Simulation summary

Task: estimate the RPA@r2SCAN result for Nb6C2ON3 (space group Cm).
Answer: enthalpy of mixing ΔH_mix from the Amm2 end members Nb3CN2 and Nb3CO2 -52.17 meV per atom